Within MS-PBEl, neutral phosphorus on the germanium site in tetragonal Cu$_{2}$GeP$_{2}$SiZr$_{2}$ (space group P-4m2, no. 115) (pure-element reservoirs, 32-atom supercell) (remark: doubtful: it includes the strain energy of another functional's geometry) is found to have a formation energy of -0.3 eV.

Within DFT (PBEsol), a neutral potassium vacancy (12-fold site) in trigonal As$_{6}$BiK$_{3}$Se$_{12}$ (space group P-3, no. 147) (pure-element reservoirs, 44-atom supercell) is found to have a formation energy of 3.2 eV.

Within HSE06 hybrid DFT, neutral bismuth on the platinum site in cubic platinum bismuth antimonide (PtBiSb) (space group P2$_{1}$3, no. 198) (pure-element reservoirs, 24-atom supercell) (remark: doubtful: it includes the strain energy of another functional's geometry) is found to have a formation energy of 3.0 eV.

Within rVV10, a neutral sulfur vacancy (site 2 of 3) in trigonal HfS$_{3}$TeZr (space group P-3m1, no. 164) (pure-element reservoirs, 36-atom supercell) is found to have a formation energy of 4.1 eV.

Neutral oxygen at an interstitial site in tetragonal scandium aluminum nitride (Sc$_{5}$Al$_{3}$N$_{8}$) (space group P4mm, no. 99) (pure-element reservoirs, 32-atom supercell) was studied in r2SCAN+D3(BJ), where its formation energy equals -0.2 eV.

A neutral Sb interstitial in Sc4C2SbP (space group P-6m2) (32-atom cell, from the pure elements) was studied in PET-OMat-S (machine-learned potential), where its formation energy equals 1.7 eV.

A neutral H interstitial in Ag3In7Sn2 (space group P3m1) (36-atom cell, from the pure elements) was studied in DFT (PBEsol) (remark: doubtful), where its formation energy equals 0.7 eV.

Within r2SCAN+D3(BJ), a neutral Pt vacancy (site 1 of 2) in TiPt4S10 (space group P-3m1) (45-atom cell, from the pure elements) is found to have a formation energy of 5.3 eV.

Within r2SCAN+rVV10, a neutral gold vacancy (next to 8 Au, 4 Hf and 2 Zr) in tetragonal Hf-Zr-Au compound HfZrAu$_{2}$ (space group P4mm, no. 99) (pure-element reservoirs, 32-atom supercell) (remark: doubtful: it includes the strain energy of another functional's geometry) is found to have a formation energy of 2.3 eV.

A neutral Y vacancy (site 1 of 2) in Y3Sc2In3N8 (space group C2/m) (32-atom cell, from the pure elements) was studied in HSE06 hybrid DFT (remark: doubtful: it includes the strain energy of another functional's geometry), where its formation energy equals 10.0 eV.

Within MACE-MPA-0 (machine-learned potential), a neutral Xe interstitial in Yb4Bi3 (space group I-43d) (28-atom cell, Yb-rich) is found to have a formation energy of 1.7 eV.

Within DFT (PBEsol), a neutral selenium vacancy (site 2 of 6) in triclinic Ga$_{2}$RaSe$_{6}$Si (space group P1, no. 1) (pure-element reservoirs, 30-atom supercell) is found to have a formation energy of 2.1 eV.

Neutral aluminum on the arsenic site (site 2 of 5) in orthorhombic Al$_{5}$As$_{5}$GaP (space group Pmm2, no. 25) (pure-element reservoirs, 24-atom supercell) was studied in DFT (PBEsol), where its formation energy equals 3.0 eV.

Within PET-MAD-S 1.6 (machine-learned potential), neutral aluminum on the yttrium site in tetragonal Y-Au-Al-Sn compound Y$_{2}$Au$_{3}$Al$_{4}$Sn (space group P-4m2, no. 115) (pure-element reservoirs, 40-atom supercell) is found to have a formation energy of 3.8 eV.

Within r2SCAN meta-GGA, a neutral Hf vacancy (site 3 of 4) in Hf4Zr4C7N (space group Cm) (48-atom cell, from the pure elements) is found to have a formation energy of 10.0 eV.

Neutral hydrogen at an interstitial site in monoclinic tin silicide (SnSi$_{2}$) (space group P2/m, no. 10) (in the silicon-rich limit, using a cell of 24 atoms) was studied in vdW-DF3-opt1 (remark: doubtful: it includes the strain energy of another functional's geometry), where its formation energy equals 1.0 eV.